DFT results

reaction Ta(HN(CH3)2)(N(CH3)2)2(NH)* → Ta(N(CH3)2)2(NH)* + HN(CH3)2* on N-terminated ε-TaN(10-11); optB88-vdW//rev-vdW-DF2 (remark: this method puts whole depositions too far uphill); reaction energy E$_{rxn}$, non-interacting separate adsorbates -1.10 eV